With r²SCAN-L, we obtain for monoclinic CdI2O2Sr2 (space group #12) a mean electron mass of 0.37 m_e. Calculations on triclinic C14H22CuN4 (space group #2) with r²SCAN+D3(BJ)-ATM (remark: doubtful) yield a mean electron mass of 5.26 m_e.